Computed values

Crystal	Symmetry	Case	Method	Remark	tin-119 hyperfine tensor eigenvalue with the smallest absolute value [MHz]	Principal ¹¹⁹Sn hyperfine coupling constant of intermediate magnitude [MHz]	Largest-magnitude principal value of the ¹¹⁹Sn hyperfine tensor [MHz]
rutile tin dioxide	No. 136	Pd<sub>Sn</sub> center, charge +1, spin 1/2, about C2v symmetry, nucleus: Sn with 6 O at 2.06 to 2.13 Å, 4.84 Å from the atom with the most spin	HSE06 hybrid DFT	the isotropic part lacks core polarization	5.19	5.24	5.66
monoclinic hafnium oxide	-	Ti<sub>Hf</sub>-Sn<sub>Hf</sub>, charge +1, spin 1/2, about C1 symmetry, nucleus: Sn with 7 O at 2.03 to 2.37 Å, part of the defect, 2.27 Å from the atom with the most spin	HSE06 hybrid DFT	the isotropic part lacks core polarization	65.0	69.2	77.5